Calculated properties

* gas-phase dissociation InEt2(hmds) → InEt2 + hmds, hmds: bis(trimethylsilyl)amido: ωB97M-V//ωB97X-D3(BJ) (remark: not checked against measurements) dissociation energy at 0 K 3.71 eV
* MgO in Fm-3m, As on O's site, charge -1, no free-carrier scattering, 1e20 defects/cm³: HSE06 (partly with r2SCAN force constants) + T-matrix and Boltzmann transport (remark: the same calculation in r2SCAN missed its lab check on dopants that give free carriers; the defect's scattering is probably a little low) lattice thermal conductivity κ_L at 200 K 51.8 W/(m K), lattice thermal conductivity κ_L at 400 K 28.2 W/(m K), lattice thermal conductivity κ_L at 600 K 19.4 W/(m K)
* Al–O bond cleavage in Al(OH)2(H2O)-OAl(OH)2(H2O) (a cluster model of Al2O3) by HBr in aqueous solution, 3 more waters included explicitly, 1 mol dm⁻³ etchant with its components already associated, proceeds directly with no adduct: LC-ωPBE-D3(BJ)/SMD//B3LYP-D4 (remark: this method missed its lab check; includes the metal's uptake of water; the metal may hold too few waters; forms with a further bridge, which can be much lower, were left out) free energy of the pre-reaction complex with respect to the isolated reactants at 25 °C -32.0 kJ/mol, activation free energy with respect to the isolated reactants at 25 °C (Al–Br formation with Al–O scission) 15.9 kJ/mol, relative Gibbs energy of the post-reaction complex (25 °C, separated reactants as zero) -0.4 kJ/mol
* reconstructed, F-bearing fluorinated monoclinic ZrO2(-111) surface with 1.5 HF adsorbed per nm², 1.33 nm² slab cell: r2SCAN+rVV10 number of severed backbonds in the slab cell 0.0
* single N_Al defect 2.9 Å beneath the Al-terminated NiAl(100) surface, relaxed N position: off-site: rev-vdW-DF2 (remark: run without spin, though it may be magnetic; a host atom moved far off its site; metastable, as a structure with a displaced host atom lies lower) Δz of N from the topmost clean-surface atoms (positive outward) -2.51 Å, N displacement from the ideal lattice site 1.98 Å, nearest N–Al separation 1.94 Å, nearest N–Ni separation 1.96 Å, Bader charge on N -2.09 e, maximum host-atom displacement 1.40 Å
* bixbyite In2O3 in Ia-3, Mg on In's site next to Si on In's site, charge 0, on the In site with 6 O at 2.13 to 2.23 Å, atom: O with 1 Si at 1.66 Å and 2 In at 2.36 Å, 1.7 Å from the defect: DFT (r2SCAN) ground-state partial charge on oxygen from Bader analysis -1.52 e, Δq_Bader(O) relative to the pristine bulk -0.23 e
* isolated neutral Rb–Os diatomic system, lowest electronic state found, relative to the separated-atom limit: scalar-relativistic ωB97M-V (remark: not checked against measurements) two-body interaction energy at 0.8 Å separation 595.8 eV, two-body interaction energy at 0.9 Å separation 367.3 eV, two-body interaction energy at 1 Å separation 229.6 eV
* clean Ru(0001) surface after addition of 7.9 Cl/nm², recoil ejection of Cl from the surface, topmost Cl, bonded to 3 Ru atoms of the slab, initial velocity along the outward normal, 0.76 nm² supercell, T = 0 K: r2SCAN molecular dynamics (remark: this method missed its lab check on differences between elements' cohesive energies) threshold recoil energy 3.34 eV, recoil-threshold to frozen-atom-removal energy ratio 1.04
* lone Ti ad-atom on Cu(110): transition-state theory on r2SCAN+rVV10 (remark: this method missed its lab check on barriers; the adatom is metastable, as it's lower once it enters or rearranges the surface; the prefactor is assumed, and may be tenfold off) exchange rate per path with a surface atom at 25 °C 2.9e+07 s⁻¹, exchange rate per path with a surface atom at 100 °C 2.9e+08 s⁻¹, exchange rate per path with a surface atom at 250 °C 3.9e+09 s⁻¹, exchange rate per path with a surface atom at 400 °C 1.7e+10 s⁻¹
* non-crystalline Al2O3 carrying 7.2 fluorine atoms per nm² of surface, F atom (in a molecule with no bond to the surface; bonded to Cl; one of 2 alike) of intact adsorbed ClF3, coverage = 0.90/nm2: r2SCAN+rVV10 (remark: one small patch, and a learned potential made the glass; the surface is metastable, as it has a lower form; partly dissociated, with a bond stretched by over 18%; a bond of the surface opens) fluorine–chlorine bond length 1.62 Å, height above the topmost non-hydrogen atom of the adsorbate-free surface 1.2 Å
* gaseous Mn(MeCp)(CO)2, name: dicarbonyl(methylcyclopentadienyl)manganese: ωB97M-V//ωB97X-D3(BJ) (remark: not checked against measurements) vertical detachment energy of the anion 1.51 eV
* reaction cyclo[C(CH)CHCHCHCH]* → cyclo[CCHCHCHCH]* + CH* on Ni-terminated δ-Ni2Si(100) (axes b < a < c): optB88-vdW//rev-vdW-DF2 (remark: the same calculation in rev-vdW-DF2 missed its lab check) barrier height from the adsorbed reactant to the transition state 2.02 eV
* gas-phase ion-pair formation e⁻ + TiCl2(NMe2) → TiCl(NMe2)⁺ + Cl⁻ + e⁻: PBE0-D3(BJ)//ωB97X-D3(BJ) (remark: not checked against measurements) thermochemical threshold at 0 K 8.01 eV
* gas-phase reaction W(C6H6)2 → W(cyclo[CCHCHCHCHCH])(C6H6) + H: a collision-limit estimate on ωB97M(2)//PBE0-D3(BJ) with Lindemann falloff (remark: not checked against measurements) log k upper limit (base 10, k in s⁻¹) at 300 °C and 100 Pa N2 -19.6
* bare, unpassivated (-111) surface of the monoclinic polymorph of HfO2, surface Hf atom (bonded to 6 O, and to O of the adsorbate; 1.1 Å below the adsorbate-free surface's top heavy atom) beside the adsorbed product of the step MoO2Cl2 → MoO2Cl* + Cl*, coverage = 0.76/nm2: PBEsol ΔSCF on r2SCAN+rVV10 geometries (remark: its lab check passed, but had no case like this; the product may have lower forms; less sure for a transition metal in a compound) Hf 4f7/2 BE shift from the substrate signal -0.11 eV
* the reaction Ti(HN(CH3)2)(N(CH3)2)(NH2)* → Ti(N(CH3)2)(NH2)* + HN(CH3)2* on N/Ti-terminated TiN(100): RPBE//rev-vdW-DF2 (remark: this method puts whole depositions too far uphill) reaction energy for separately adsorbed reactants and products 0.06 eV
* hexagonal YRh5 in P6/mmm, cell and coordinates from the r²SCAN meta-GGA: r2SCAN + SOC + Boltzmann transport with a constant mean free path (remark: the same calculation in r2SCAN missed its lab check) apparent carrier concentration from the magnitude of the mean Hall coefficient at 295 K 7.86 ×10²² cm⁻³, Hall mobility at 295 K divided by the mean free path in nm 0.999 cm² V⁻¹ s⁻¹
* gas-phase dissociative electron attachment e⁻ + RhCp(C2Me2)(CO) → RhCp(C2Me2)⁻ + CO, C2Me2: 2-butyne: B2GP-PLYP-D3(BJ)//ωB97X-D3(BJ) (remark: not checked against measurements) thermochemical threshold at 0 K 0.91 eV
* α-cristobalite SiO2(101) surface with 4.9 single silanol groups per nm², N atom (in a molecule with no bond to the surface; bonded to 2 C and Si) of intact adsorbed SiMe2(NMe2)2, coverage = 0.61/nm2: PBEsol ΔSCF on r2SCAN+rVV10 geometries (remark: its lab check passed, but had no case like this) nitrogen 1s ionisation energy referred to the adsorbate-free surface's vacuum level after calibration against a single measured line 404.05 eV
* β-Ga2O3 (C2/m) with Ce on 8.33% of the Ga sites (3.2×10²¹ cm⁻³), periodic array of neutral dopants, site beside 6 O, at the undoped r2SCAN lattice, no spin-orbit coupling: LAK on r2SCAN geometries (remark: not checked against measurements; one dopant per cell can't show mixed charge states; dopant states pin the Fermi level, so the carrier count is an estimate) free electrons per dopant 0.08
* 180° polarization domain wall on (10-10) in wurtzite-structure GaN, (10-10) inversion domain boundary, IDB* structure, ε_xx = ε_yy = +4% with z ∥ c: HSE06 on r2SCAN+rVV10 geometries (remark: not checked against measurements; small changes of the gap are unreliable) theoretical E_g (of a single domain, on the supercell's k-mesh) 2.65 eV, theoretical E_g (with the walls, on the supercell's k-mesh) 2.62 eV, VBM shift relative to a single domain 0.03 eV, conduction band minimum relative to that of a single domain -0.01 eV
* Si–N bond cleavage in the silicon nitride cluster model SiF3-N(SiH3)2 by HF with H3PO4 in aqueous solution, 3 more waters included explicitly, 1 mol dm⁻³ etchant with its components already associated, proceeds associatively: ωB97M-V/SMD//B3LYP-D4 (remark: this method missed its lab check; ωB97M-V's Si-N barriers are far below those from measured etch rates) ΔG‡(25 °C, largest rise from reactants or any earlier minimum, incl. off-path) 47.8 kJ/mol, log10 of the Eyring rate constant per bond (s⁻¹) at 25 °C and 1 M preassociated etchant 4.4
* the aqueous cleavage of the Si-N bond of SiF3-N(SiH3)2 (a cluster model of silicon nitride) by H2PO4⁻, 3 further explicit waters, etchant at 1 mol/L, associative path: LC-ωPBE-D3(BJ)/SMD//B3LYP-D4 (remark: this method missed its lab check; another path, with a much lower barrier, may be taken instead; ωB97M-V's Si-N barriers are far below those from measured etch rates) ΔG‡ at 25 °C (maximum rise in G from the reactants or any prior minimum) 35.3 kJ/mol, log10 of the per-bond transition state theory rate in s⁻¹ at 25 °C in 1 M etchant 6.6
* cubic Ir in Fm-3m, free-standing (111) nanofilm (thickness 4 nm), at 300 K, for charge transport in the [10-1] direction in a slab of 18 atomic planes: DFT (r2SCAN) (remark: not checked against measurements; a lower magnetic state may have been missed) ballistic-limit G/W (chemical potential shift Δμ = -0.2 eV) 89.4 G₀/nm, ballistic-limit G/W (chemical potential shift Δμ = -0.1 eV) 89.7 G₀/nm, ballistic-limit G/W (chemical potential shift Δμ = +0.1 eV) 89.0 G₀/nm, ballistic-limit G/W (chemical potential shift Δμ = +0.2 eV) 89.7 G₀/nm